When the 16 O atoms (those within 4 Å of the defect) at an O vacancy holding one H (charge -1; as H on metal; the missing O was bonded to 3 In; nearest metals In at 1.6 Å, In at 2.1 Å, In at 2.2 Å, Ga at 2.9 Å and Ga at 3.5 Å) in a-InGaZnO4 model prepared by cooling at 3 K/ps is calculated with DFT-r2SCAN (remark: not checked against measurements; a learned potential made the glass; metals trap two of the electrons, and in HSE06 such forms are almost never as stable as charge +1; without the cell's charged background, about 0.2 eV higher per unit of positive charge), the site-averaged initial-state O 1s CLBE shift relative to the same sites without the defect is 0.00 eV.